| Crystal | Space group | Case | Method | Result |
|---|---|---|---|---|
| TaS₂ | - | atomically thin sheet | PBE+D3(BJ) | a-axis length 3.311 Å; ⟨dNN⟩ 2.474 Å; thickness t measured between outermost atomic centres 3.140 Å |
| SnSb₂Se₂Te₂ | - | atomically thin sheet, two layers, turned 180°, Te over Sn | PBE+D3(BJ) | a-axis length 4.167 Å; ⟨dNN⟩ 2.923 Å; thickness t measured between outermost atomic centres 24.15 Å; interlayer separation d (center to center) 13.54 Å |
| AlGa₂InO₆ | No. 146 | - | LDA | a-axis length 5.036 Å; lattice parameter c 13.51 Å; mass density 6.335 g/cm^3; ⟨dNN⟩ 1.921 Å; Ga–neighbour distance averaged over the 6 closest atoms 2.002 Å |
| TlMgH₃ | No. 221 | - | GGA-PBE | a-axis length 4.039 Å; mass density 5.840 g/cm^3; ⟨dNN⟩ 2.187 Å; Tl–neighbour distance averaged over the 12 closest atoms 2.856 Å |